Calculated properties

| crystal | space group | system | functional | remark | electron effective mass m* [m_e] |
|---|---|---|---|---|---|
| In4GaAl2P7 | R3m | -1% uniaxial strain along [0001] | GGA-PBE | - | 0.15 |
| TaNbO₅ | #10 | (001)-plane biaxial strain: +2.25%, cell clamped out of plane | GGA-PBEsol | - | 1.14 |
| ordered AlP₀.₇₅As₀.₂₅ | #160 | ε_[11-20] = -0.5%, uniaxial | GGA-PBEsol | doubtful | 0.32 |
| ordered Sn₀.₅Ge₂Si₀.₅N₄ | #6 | ε_[100] = -0.8%, uniaxial | PBE+D3(BJ) | - | 0.27 |